DFT results

InGaAl2S6 (space group No. 146)
functional: LDA
volume: 18.0 Å^3/atom

InGa3Al2N6 (space group No. 157), point defect O_N (next to 1 Al and 3 Ga), 1 in 18
functional: HSE06
remark: doubtful: it includes the strain energy of another functional's geometry
substitutional energy: -0.51 eV

UCu2P2 (space group No. 164), (11-20) surface plane, 3.8 Å film
functional: r2SCAN
remark: doubtful: it includes the strain energy of another functional's geometry
surface energy σ: 1.18 J m-2

Cu2CdO4 (space group No. 88), point defect Hg_Cd, 1 in 4
functional: r2SCAN
substitutional energy: 2.18 eV

BaMgLaRuO6 (space group I-4), Cs substituting for Ba, 1 in 4
functional: PBEsol
remark: not the ground state
calculated E_LUMO − E_HOMO: 0.000 eV

Ga4TeSe3 (space group P21/m), neutral Se-on-Ga antisite (site 1 of 4), 32-atom cell, from the pure elements
functional: vdW-DF2
remark: doubtful: it includes the strain energy of another functional's geometry
formation enthalpy: 2.47 eV

antiperovskite Ba3SnO (space group Pm-3m), P substituting for Sn, 1 in 7
functional: PET-MAD-S 1.6 (machine-learned potential)
substitutional energy: -0.19 eV

Cd2HgS3 (space group No. 8), point defect Zn_Cd (site 4 of 4), 1 in 12
functional: r2SCAN
unit cell dimension a: 15.32 angstrom
length of lattice vector b: 4.154 angstrom
cell length c: 9.875 angstrom
avg. dopant–NN distance (4 neighbors): 2.363 angstrom
ΔV_atom/V_atom: -1.434 %

Rh5CuAl6 (space group No. 71), (0 0 1) surface plane, 19.1 Å film
functional: PBEsol
surface energy σ: 1.79 J m-2

InGa4PSb4 (space group No. 160), neutral point defect Ga_i, 30-atom cell
functional: HSE06
density of states within about 0.4 eV of the Fermi energy: 0.165 states/eV per atom

Li2MgGeTe4 (space group No. 82), neutral point defect V_Ge, 32-atom cell, from the pure elements
functional: PBEsol
formation enthalpy: 2.49 eV

Zr4N (space group Cmce)
functional: LDA
remark: doubtful: it includes the strain energy of another functional's geometry
ΔH_f: -0.97 eV atom⁻¹